Compound	Space group	Method	Average hole effective mass [m0]
AlGaTeO<sub>6</sub>	P312, trigonal	PBE, averaged at 300 K	3.278